Simulation summary

Crystal; Functional; Remark; Total dielectric constant (electronic + ionic)
amorphous 59.4SnO2·36.5ZnO·4.2In2O3; r²SCAN; a learned potential made the glass; 14.9
amorphous Ge20As8S72; r²SCAN; a learned potential made the glass; 5.75
amorphous Si21B53N26 (ρ = 2.115 g/cm³); r²SCAN; a learned potential made the glass; 12.0
amorphous Ge32Te33Se35; r²SCAN; a learned potential made the glass; 14.3
amorphous 50.8Y2O3·41.3ZrO2·7.9Nb2O5; r²SCAN; a learned potential made the glass; 20.5
amorphous 72.9ZnO·10.5Al2O3·16.6SnO2; r²SCAN; a learned potential made the glass; 12.6
amorphous 63.8SiO2·22.7B2O3·13.5MgO; r²SCAN; a learned potential made the glass; 4.08
amorphous 32.5La2O3·30.5TiO2·21.2ZrO2·15.9HfO2; r²SCAN; a learned potential made the glass; 25.6
amorphous Ge28Te22Se7S43; r²SCAN; a learned potential made the glass; 9.07
amorphous 78GeO2·22SiO2; r²SCAN; a learned potential made the glass; 5.26
amorphous Ge20Si49Te31; r²SCAN; a learned potential made the glass; 15.5
amorphous 66HfO2·30.9MgO·3.1Al2O3; r²SCAN; a learned potential made the glass; 16.0
amorphous 44.7Ta2O5·30.7Al2O3·24.6SiO2; r²SCAN; a learned potential made the glass; 10.7
amorphous Hf0.81Ba0.14Al0.05O1.451N0.256; r²SCAN; a learned potential made the glass; 18.6
amorphous Si59C7H34 (ρ = 2.000 g/cm³); r²SCAN; a learned potential made the glass; 12.9
amorphous 83.7SiO2·16.3Al2O3; r²SCAN; a learned potential made the glass; 4.58
amorphous Hf59Ta41 oxide; r²SCAN; a learned potential made the glass; 19.0
amorphous Si45Se55; r²SCAN; a learned potential made the glass; 6.75
amorphous 72Al2O3·28Ta2O5; r²SCAN; a learned potential made the glass; 10.7
amorphous Si0.57B0.36Al0.07O1.233N0.368; r²SCAN; a learned potential made the glass; 4.92
amorphous 73.9SiO2·8.7Al2O3·17.4ZrO2; r²SCAN; a learned potential made the glass; 5.36
amorphous Ta40La31Hf29 oxide; r²SCAN; a learned potential made the glass; 22.1
amorphous 39.9Al2O3·46.2MgO·14SiO2; r²SCAN; a learned potential made the glass; 8.73
amorphous 65.8SnO2·19.5Ga2O3·14.8In2O3; r²SCAN; a learned potential made the glass; 14.3